According to TM, a substitutional Ni impurity at the Al site in RuAl2 (space group I4/mmm, No. 139) (1-in-18 replacement) has a computed ε(lowest unoccupied) − ε(highest occupied) of 0.000 eV.